Simulation summary

BaCa6Pd3O12 (C2), (001) surface by r2SCAN meta-GGA → specific surface energy 1.19 J m⁻²
Ir2Pt6BeSi3 (P-4m2), (201) slab by r2SCAN meta-GGA → specific surface energy 2.10 J m⁻²
TbIn3F6 (R3), (21-31) slab by r2SCAN meta-GGA (remark: perhaps lowered by a distortion) → specific surface energy 0.06 J m⁻²
Li3MgGeP3 (Cm), (010) slab by r2SCAN meta-GGA → specific surface energy 0.59 J m⁻²
MgNi2O4 (Fd-3m), (210) surface by r2SCAN meta-GGA → specific surface energy 1.46 J m⁻²
In4Se3 (Pnnm), (100) slab by r2SCAN meta-GGA → specific surface energy 0.21 J m⁻²
sulvanite Cu3NbTe4 (P-43m), (110) slab by r2SCAN meta-GGA → specific surface energy 0.54 J m⁻²
PdSbAs (P213), (110) slab by r2SCAN meta-GGA → specific surface energy 0.95 J m⁻²
KBaYWO6 (P42/mmc), (110) slab by r²SCAN+rVV10 → specific surface energy 1.24 J m⁻²
MgMnTi2O6 (R3), (0001) slab by r²SCAN+U → specific surface energy 1.05 J m⁻²
NbC6 (R-3m), (01-11) slab by r2SCAN meta-GGA (remark: perhaps lowered by a distortion) → specific surface energy 0.66 J m⁻²
Bi2GeO5 (Cmc21), (111) slab by DFT (PBEsol) → specific surface energy 0.82 J m⁻²
NbGe2 (Cmcm), (131) surface by r2SCAN meta-GGA → specific surface energy 0.66 J m⁻²
PtZn4 (I4/m), (101) slab by r2SCAN meta-GGA → specific surface energy 1.22 J m⁻²
MgSnP2 (P-4m2), (210) surface by r2SCAN meta-GGA → specific surface energy 0.82 J m⁻²
(NO2)NbF6 (Cmmm), (011) slab by r²SCAN+rVV10 → specific surface energy 0.27 J m⁻²
Sb4Si3O12 (C2), (110) surface by r2SCAN meta-GGA (remark: may be polar) → specific surface energy 0.84 J m⁻²
SnGe4Se5 (R3m), (10-17) slab by r²SCAN+rVV10 → specific surface energy 0.40 J m⁻²
TlSbP2S6 (P21), (10-2) slab by r2SCAN meta-GGA → specific surface energy 0.14 J m⁻²
BiCuOSe (P4/nmm), (101) slab by r²SCAN+rVV10 → specific surface energy 0.69 J m⁻²
HfTaC (P3m1), (0001) slab by r2SCAN meta-GGA → specific surface energy 2.32 J m⁻²
Ca6Pb2ON (Fm-3m), (211) surface by r2SCAN meta-GGA → specific surface energy 1.00 J m⁻²
Li2NiPt3 (P-62m), (10-11) slab by r2SCAN meta-GGA → specific surface energy 1.60 J m⁻²
Be2SnSiP4 (I-4), (110) slab by r2SCAN meta-GGA → specific surface energy 1.08 J m⁻²
RbPrZnS3 (Pnma), (101) slab by r²SCAN+rVV10 → specific surface energy 0.61 J m⁻²
LiAl3 (R-3m), (10-11) slab by DFT (PBEsol) → specific surface energy 0.89 J m⁻²
Cs2TeSe2 (Cmc21), (130) slab by r²SCAN+rVV10 → specific surface energy 0.32 J m⁻²
CsNaY2In(O2)F9 (Amm2), (001) slab by r²SCAN+rVV10 → specific surface energy 0.55 J m⁻²
MgBe7O8 (P3m1), (11-20) slab by r2SCAN meta-GGA → specific surface energy 1.22 J m⁻²
CrN (P-6m2), (10-10) slab by r2SCAN meta-GGA → specific surface energy 1.94 J m⁻²
Mg2InSbTe2 (R3m), (01-12) slab by r²SCAN+rVV10 → specific surface energy 0.46 J m⁻²
Mg6GeSb (P4/nmm), (101) slab by r²SCAN+rVV10 → specific surface energy 0.80 J m⁻²